Ca4MgTe2S3 (space group Imm2) by SevenNet-l3i5+D3(BJ) (machine-learned potential) → volume 25 Å³/atom
BaCaF2 (space group R-3m), +0.8% uniaxial strain along [11-20] by LDA (VWN) → computed band gap 0.0 eV
Sc2Ru3Ga (space group Cmmm) by r2SCAN → density 8.389 g/cm³, mean distance to the nearest neighbour 2.667 Å, lattice constant a 4.326 Å, lattice constant b 13.18 Å, lattice constant c 3.213 Å, mean distance from the Ga site to its 8 nearest neighbours 2.676 Å
Nb2WSi6 (space group C222) by PBEsol → volume 14 Å³/atom
ordered Mg0.5Zn0.5S0.25Te0.5Se0.25 (space group Pm) by PET-MAD-S 1.6 (machine-learned potential) → bulk modulus 48 GPa
wurtzite beryllium selenide by HSE06 → computed band gap 4.2 eV; vs experiment: BeSe (F-43m): band gap = 4.0 eV
PbGe4 (space group R3m) by HSE06 (remark: doubtful: it includes the strain energy of another functional's geometry) → energy of formation 0.2 eV/atom
Li2BaTiO4 (space group I-42m), +1.5% uniaxial strain along [001] by HSE06 → computed band gap 6.0 eV
ZrIrCu (space group Cmcm), 10 GPa by PBEsol → lowest optical phonon at the zone centre (negative if imaginary) 95.05 cm⁻¹
SrZnInCd2 (space group C2) by r2SCAN → volume 25 Å³/atom
MoCo (space group Pmma) by PBEsol (remark: without LO-TO splitting) → top optical phonon 264 cm-1
RbBaF3 (space group R3c) by PET-MAD-S 1.6 (machine-learned potential) (remark: without LO-TO splitting) → top optical phonon 355 cm-1
TaB (tantalum monoboride) (space group Cmcm), under +1.5% shear between [100] and [010] by MACE-MPA-0 (machine-learned potential) → lowest optical phonon at the zone centre (negative if imaginary) 162.1 cm⁻¹
Li4HF3 (space group Pm-3m) by DSH → computed smallest direct gap 11.38 eV
CsCl-type MnPd, +2% (110) biaxial strain, out-of-plane dimension fixed by r2SCAN+rVV10 (remark: not the ground state; doubtful) → mean Fermi velocity 5.395 10⁵ m/s
Mg2LaAs2 (space group P-3m1) by LDA → energy of formation -1.0 eV/atom
Ag2SnF6 (space group P-31m), in the unit cell of Na2SnF6 by r2SCAN → static permittivity 8
VHfMoC3 (space group P-3m1) by HSE06 (remark: doubtful: it includes the strain energy of another functional's geometry) → energy of formation -0.4 eV/atom
moganite (silica), (100) in-plane biaxial strain of -1.5% by r2SCAN+rVV10 → energy relative to the unstrained cell 1.325 meV/atom, mean in-plane stress, positive in tension -1.208 GPa
Ga2B2AsP3 (space group Pm) by PBEsol (remark: without LO-TO splitting) → top optical phonon 712 cm-1
BaCaAu2Bi2 (space group C2/m) by PET-OMat-S (machine-learned potential) → volume 30 Å³/atom
MoV4 (space group I4/m) by PBEsol → density of states within about 0.2 eV of the Fermi level 1.357 states/eV per atom, shear modulus (Hill average) 49.58 GPa, Young's modulus (Hill average) 138.0 GPa, elastic constant C11 296.4 GPa, elastic constant C12 185.6 GPa, elastic constant C13 151.8 GPa
Al2WO6 (space group P-31m), -2.4% biaxial strain in the (0001) plane by PET-OMat-S (machine-learned potential) → volume 9 Å³/atom
2H-barium nickelate (space group P6_3/mmc), (10-10) in-plane biaxial strain of +1.5% by r2SCAN+rVV10 → energy relative to the unstrained cell 4.211 meV/atom, mean in-plane stress, positive in tension 3.372 GPa